Simulation summary

r2SCAN+D3(BJ) predicts that a nanosheet of monoclinic NbAsSe$_5$ (P2$_1$/m) (2-layer) has an average nearest-neighbor distance ⟨d$_{NN}$⟩ of 2.502 Å, a height difference Δz between the highest and lowest atoms of 15.88 Å and an average layer spacing d$_{avg}$ of 8.261 Å.

r²SCAN gives orthorhombic Ti$_2$TaGe$_6$ (001) (C222) (slab thickness = 6.7 Å) an average nearest-neighbor distance ⟨d$_{NN}$⟩ of 2.664 Å, a geometric slab thickness excluding atomic radii of 4.730 Å and a closest atom–atom distance of 2.586 Å.

HSE predicts that trirutile ZnTa$_2$O$_6$ (001) (slab thickness = 9.2 Å) has an average nearest-neighbor distance ⟨d$_{NN}$⟩ of 1.866 Å, a geometric slab thickness excluding atomic radii of 8.624 Å and a closest atom–atom distance of 1.853 Å.

r2SCAN+D3(BJ) predicts that a nanosheet of tetragonal Cu$_2$VS$_4$ (P-42m) (2-layer) has an average nearest-neighbor distance ⟨d$_{NN}$⟩ of 2.194 Å, a height difference Δz between the highest and lowest atoms of 7.396 Å and an average layer spacing d$_{avg}$ of 4.932 Å.

GGA-PBEsol gives rhombohedral CoNi$_3$ (11-20) (R-3m) (slab thickness = 6.1 Å) an average nearest-neighbor distance ⟨d$_{NN}$⟩ of 2.357 Å, a geometric slab thickness excluding atomic radii of 4.710 Å and a closest atom–atom distance of 2.327 Å.

HSE predicts that orthorhombic NiTeO$_4$ (110) (Imma) (slab thickness = 8.5 Å) (remark: not the ground state) has an average nearest-neighbor distance ⟨d$_{NN}$⟩ of 1.871 Å, a geometric slab thickness excluding atomic radii of 6.663 Å and a closest atom–atom distance of 1.798 Å.

r²SCAN predicts that tetragonal PtPd$_4$Cu$_4$ (001) (I4/mmm) (slab thickness = 5.6 Å) has an average nearest-neighbor distance ⟨d$_{NN}$⟩ of 2.567 Å, a geometric slab thickness excluding atomic radii of 3.834 Å and a closest atom–atom distance of 2.521 Å.

r²SCAN gives tetragonal Hf$_5$Zn$_3$ (110) (P4/mmm) (slab thickness = 9.0 Å) an average nearest-neighbor distance ⟨d$_{NN}$⟩ of 2.825 Å, a geometric slab thickness excluding atomic radii of 7.080 Å and a closest atom–atom distance of 2.783 Å.

HSE06+D3 predicts that a nanosheet of monoclinic HgTeSe$_2$ (C2/m) (5-layer) has an average nearest-neighbor distance ⟨d$_{NN}$⟩ of 2.575 Å, a height difference Δz between the highest and lowest atoms of 17.97 Å and an average layer spacing d$_{avg}$ of 3.846 Å.

r²SCAN predicts that the (001) surface of Ba2NiO4 (I4/mmm) (19.3 Å film) has an average nearest-neighbor distance ⟨d$_{NN}$⟩ of 2.140 Å, a geometric slab thickness excluding atomic radii of 16.77 Å and a closest atom–atom distance of 1.869 Å.

r²SCAN gives monoclinic InGa$_2$AlSe$_6$ (001) (C2/c) (slab thickness = 9.8 Å) an average nearest-neighbor distance ⟨d$_{NN}$⟩ of 2.412 Å, a geometric slab thickness excluding atomic radii of 9.475 Å and a closest atom–atom distance of 2.331 Å.

HSE predicts that tetragonal Be$_4$CdTe$_5$ (100) (I-4m2) (slab thickness = 4.1 Å) has an average nearest-neighbor distance ⟨d$_{NN}$⟩ of 2.384 Å, a geometric slab thickness excluding atomic radii of 3.671 Å and a closest atom–atom distance of 2.328 Å.

GGA-PBEsol predicts that a slab cut parallel to the (100) plane of Mg$_2$Zn$_2$Al (about 13 Å thick, orientation given in the ordered crystal's axes, with lead in place of the outermost magnesium) has an average nearest-neighbor distance ⟨d$_{NN}$⟩ of 2.625 Å, a height difference Δz between the highest and lowest atoms of 12.29 Å and a nearest-neighbour distance from a substitution site to the rest of the slab of 2.933 Å.

r²SCAN predicts that the (100) surface of LaRhNiSi2 (P4/nmm) (8.2 Å film) has an average nearest-neighbor distance ⟨d$_{NN}$⟩ of 2.499 Å, a geometric slab thickness excluding atomic radii of 6.255 Å and a closest atom–atom distance of 2.301 Å.

HSE gives the (110) surface of Sr2SnO4 (Cmce) (7.8 Å film) an average nearest-neighbor distance ⟨d$_{NN}$⟩ of 2.101 Å, a geometric slab thickness excluding atomic radii of 6.950 Å and a closest atom–atom distance of 1.940 Å.

HSE gives pyrite-type MgO$_2$ (110) (slab thickness = 6.8 Å) an average nearest-neighbor distance ⟨d$_{NN}$⟩ of 1.640 Å, a geometric slab thickness excluding atomic radii of 6.312 Å and a closest atom–atom distance of 1.454 Å.